Computed values

[r²SCAN+rVV10] ZnSb2 in P2_1/c: 3d-projected electron count per Zn site in the occupied bands = 10, Zn 3d-band center vs. VBM (occupied states) = -7.28 eV, 5s-projected electron count per Sb site in the occupied bands = 1.7, Sb 5s-band center vs. VBM (occupied states) = -9.44 eV, 5p-projected electron count per Sb site in the occupied bands = 3.7, Sb 5p-band center vs. VBM (occupied states) = -2.81 eV
[DFT (r2SCAN)] Sc2CuGe2 in P4/mbm: 3d-projected electron count per Sc site in the occupied bands = 1.9, occupied Sc 3d band centre relative to EF = -1.91 eV, 3d-projected electron count per Cu site in the occupied bands = 9.7, occupied Cu 3d band centre relative to EF = -3.22 eV, 4s-projected electron count per Ge site in the occupied bands = 1.4, occupied Ge 4s band centre relative to EF = -9.03 eV
[DFT (r2SCAN)] MnAl2 in Pnma: 3d-projected electron count per Mn site in the occupied bands = 5.9, occupied Mn 3d band centre relative to EF = -2.64 eV, 3p-projected electron count per Al site in the occupied bands = 2.3, occupied Al 3p band centre relative to EF = -4.23 eV
[r²SCAN+rVV10] CsAuSnSe3 in C2/m: 5p-projected electron count per Sn site in the occupied bands = 2.1, 4p-projected electron count per Se site in the occupied bands = 4.6, Se 4p-band center vs. VBM (occupied states) = -2.15 eV
[r²SCAN+rVV10] YSbOSe2 in P4/nmm: 2p-projected electron count per O site in the occupied bands = 4.9, occupied O 2p band centre relative to EF = -4.04 eV, 4p-projected electron count per Se site in the occupied bands = 4.6, occupied Se 4p band centre relative to EF = -3.14 eV
[DFT (r2SCAN)] Li2SnP6O18 in P1: 2p-projected electron count per O site in the occupied bands = 5.0, O 2p-band center vs. VBM (occupied states) = -3.02 eV
[DFT (r2SCAN)] Nb11W5 in Pm-3m: 4d-projected electron count per Nb site in the occupied bands = 4.3, occupied Nb 4d band centre relative to EF = -1.86 eV, 5d-projected electron count per W site in the occupied bands = 4.9, occupied W 5d band centre relative to EF = -1.91 eV
[DFT (r2SCAN)] TiPd2Zn2In in P-3m1: 3d-projected electron count per Ti site in the occupied bands = 3.0, occupied Ti 3d band centre relative to EF = -1.63 eV, 4d-projected electron count per Pd site in the occupied bands = 9.4, occupied Pd 4d band centre relative to EF = -3.39 eV, 3d-projected electron count per Zn site in the occupied bands = 10, occupied Zn 3d band centre relative to EF = -7.45 eV
[DFT (r2SCAN)] AgNi2S4 in Fd-3m: 4d-projected electron count per Ag site in the occupied bands = 9.6, occupied Ag 4d band centre relative to EF = -4.48 eV, 3d-projected electron count per Ni site in the occupied bands = 8.5, occupied Ni 3d band centre relative to EF = -3.05 eV, 3p-projected electron count per S site in the occupied bands = 4.6, occupied S 3p band centre relative to EF = -4.09 eV
[DFT (r2SCAN)] Zr3Pd3Bi4 in I-43d: 6p-projected electron count per Bi site in the occupied bands = 3.5, Bi 6p-band center vs. VBM (occupied states) = -2.98 eV
[r²SCAN+rVV10] C8H10Mn3N8O10 in P21/c: 3d-projected electron count per Mn site in the occupied bands = 5.2, Mn 3d-band center vs. VBM (occupied states) = -2.44 eV, 2p-projected electron count per C site in the occupied bands = 1.9, C 2p-band center vs. VBM (occupied states) = -7.17 eV, 2p-projected electron count per O site in the occupied bands = 4.8, O 2p-band center vs. VBM (occupied states) = -5.81 eV
[DFT (r2SCAN)] Y4GeAsS2 in P2/m: 4d-projected electron count per Y site in the occupied bands = 2.0, 4s-projected electron count per Ge site in the occupied bands = 1.3, occupied Ge 4s band centre relative to EF = -8.40 eV, 4p-projected electron count per Ge site in the occupied bands = 3.3, occupied Ge 4p band centre relative to EF = -1.88 eV, 4s-projected electron count per As site in the occupied bands = 1.5
[DFT (r2SCAN)] Mg5RhAu2 in Pbam: 4d-projected electron count per Rh site in the occupied bands = 9.0, occupied Rh 4d band centre relative to EF = -2.14 eV, 5d-projected electron count per Au site in the occupied bands = 9.8, occupied Au 5d band centre relative to EF = -5.26 eV
[DFT (r2SCAN)] NaPt5Ge2 in Immm: 5d-projected electron count per Pt site in the occupied bands = 9.0, occupied Pt 5d band centre relative to EF = -3.49 eV, 4s-projected electron count per Ge site in the occupied bands = 1.5, occupied Ge 4s band centre relative to EF = -9.64 eV, 4p-projected electron count per Ge site in the occupied bands = 2.8, occupied Ge 4p band centre relative to EF = -4.84 eV
[DFT (r2SCAN)] Ca3Ag3Sn in C2/m: 4d-projected electron count per Ag site in the occupied bands = 9.9, occupied Ag 4d band centre relative to EF = -4.99 eV, 5s-projected electron count per Sn site in the occupied bands = 1.7, occupied Sn 5s band centre relative to EF = -7.24 eV, 5p-projected electron count per Sn site in the occupied bands = 3.8, occupied Sn 5p band centre relative to EF = -2.05 eV
[DFT (r2SCAN)] LaTiIr2Ga in I-4m2: 5d-projected electron count per La site in the occupied bands = 2.1, occupied La 5d band centre relative to EF = -2.87 eV, 4f-projected electron count per La site in the occupied bands = 0.2, occupied La 4f band centre relative to EF = -2.28 eV, 3d-projected electron count per Ti site in the occupied bands = 2.8, occupied Ti 3d band centre relative to EF = -2.35 eV
[r²SCAN+rVV10] C15H12N2OS in P-1: 2p-projected electron count per C site in the occupied bands = 2.7, C 2p-band center vs. VBM (occupied states) = -5.02 eV, 1s-projected electron count per H site in the occupied bands = 0.7, H 1s-band center vs. VBM (occupied states) = -5.89 eV, 2p-projected electron count per O site in the occupied bands = 4.6, O 2p-band center vs. VBM (occupied states) = -3.47 eV
[DFT (r2SCAN)] Eu2(CN2)Br2 in C2/m: 2p-projected electron count per N site in the occupied bands = 3.9, N 2p-band center vs. VBM (occupied states) = -5.84 eV, 4p-projected electron count per Br site in the occupied bands = 5.4, Br 4p-band center vs. VBM (occupied states) = -5.11 eV
[DFT (r2SCAN)] ordered BaMg1.5Zn0.5Sn2 in P-4m2: 5p-projected electron count per Sn site in the occupied bands = 3.9, occupied Sn 5p band centre relative to EF = -2.13 eV
[DFT (r2SCAN)] ZrTaAs in Pnma: 4d-projected electron count per Zr site in the occupied bands = 3.2, occupied Zr 4d band centre relative to EF = -2.59 eV, 5d-projected electron count per Ta site in the occupied bands = 4.2, occupied Ta 5d band centre relative to EF = -2.63 eV, 4s-projected electron count per As site in the occupied bands = 1.4, occupied As 4s band centre relative to EF = -12.68 eV
[r²SCAN+rVV10] C4H8F4O2Te in C2/c: 5s-projected electron count per Te site in the occupied bands = 1.6, Te 5s-band center vs. VBM (occupied states) = -8.99 eV, 5p-projected electron count per Te site in the occupied bands = 1.5, Te 5p-band center vs. VBM (occupied states) = -5.95 eV, 2p-projected electron count per F site in the occupied bands = 5.6, F 2p-band center vs. VBM (occupied states) = -4.47 eV
[DFT (r2SCAN)] Hg2Mo2O7 in P2/c: 5d-projected electron count per Hg site in the occupied bands = 9.9, Hg 5d-band center vs. VBM (occupied states) = -5.09 eV, 4d-projected electron count per Mo site in the occupied bands = 3.4, Mo 4d-band center vs. VBM (occupied states) = -4.37 eV, 2p-projected electron count per O site in the occupied bands = 4.8, O 2p-band center vs. VBM (occupied states) = -2.73 eV
[r²SCAN+rVV10] Ag2ZnSiTe4 in I-4: 4d-projected electron count per Ag site in the occupied bands = 9.9, Ag 4d-band center vs. VBM (occupied states) = -3.93 eV, 3d-projected electron count per Zn site in the occupied bands = 10, Zn 3d-band center vs. VBM (occupied states) = -7.21 eV, 3p-projected electron count per Si site in the occupied bands = 2.5, 5s-projected electron count per Te site in the occupied bands = 1.8
[DFT (r2SCAN)] ScAg3Zn2 in P63/mmc: 3d-projected electron count per Sc site in the occupied bands = 2.0, occupied Sc 3d band centre relative to EF = -1.89 eV, 4d-projected electron count per Ag site in the occupied bands = 9.8, occupied Ag 4d band centre relative to EF = -5.15 eV, 3d-projected electron count per Zn site in the occupied bands = 10, occupied Zn 3d band centre relative to EF = -7.55 eV